Computed values

Compound	Space group	Method	Remark	E_form [eV per atom]
LaBiRuAlO6	#146	LDA	doubtful: it includes the strain energy of another functional's geometry	-2.5
Cd2Be3S2Te3	R3m	PET-OMAD-S+D3(BJ) (machine-learned potential)	-	-0.4
La5Si	#65	HSE06	doubtful: it includes the strain energy of another functional's geometry	-0.1
ZnScAlSSe3	#1	r²SCAN	-	-1.2
Sr2HfS4	Pbam	r²SCAN	-	-2.2
Ba6HfO8	#225	MACE-MPA-0 (machine-learned potential)	-	-2.9
alpha-ThSi2-type LaGe2	-	r²SCAN	-	-0.8
TaVGe2Si2	#38	PET-MAD-S 1.6 (machine-learned potential)	-	-0.2
TaNb2N3	#123	RPA@r²SCAN	doubtful: it includes the strain energy of another functional's geometry	-0.6
BaLa2Zn3	#123	PET-MAD-S 1.6 (machine-learned potential)	-	-0.3
Mo6PtRh	#200	HSE06	doubtful: it includes the strain energy of another functional's geometry	0.0
ZrSSe	#156	RPA@r²SCAN	-	-1.7
Ba4TeSeH4	#65	RPA@r²SCAN	-	-1.2
CaLaNiCu	#38	HSE06	-	-0.2
ordered AuScSe0.5S1.5	#8	r²SCAN	-	-1.2
Cu2HgSnS2Te2	#42	MACE-MPA-0 (machine-learned potential)	-	-0.2
Hg4STe3	R3m	r²SCAN	-	-0.2
SrMgIn3	#119	r²SCAN	-	-0.4
MgLa2SiO6	I4/m	RPA@r²SCAN	-	-3.4
WNb2Al	P4/mmm	MS0	-	-0.1
HgZn2In2O6	#160	PBEsol	-	-1.2
ordered AlSb0.25As0.75	#4	r²SCAN+D3(BJ)-ATM	-	-0.3
CoNiW2P4	P-3m1	HSE06	-	-0.5
Cs2ZnH4	#139	r²SCAN	-	-0.2
Re3S5Se	P3m1	r²SCAN+D3(BJ)-ATM	-	-0.4
TiV5	#12	HSE06	doubtful: it relaxed to a cell whose proportions differ from the given one's by over 8%	0.0
ordered Hf0.5Zr0.5NbGe	#107	PBEsol	-	-0.7
VW3	Fm-3m	r²SCAN+D3(BJ)	-	-0.1
LaScO3	#74	optB88-vdW	doubtful: it includes the strain energy of another functional's geometry	-3.9
SbTaO4	#36	PBEsol	-	-2.2
NaFe2BiO6	#146	HSE06	-	-1.3
SrWF6	#149	SCAN+rVV10	-	-3.0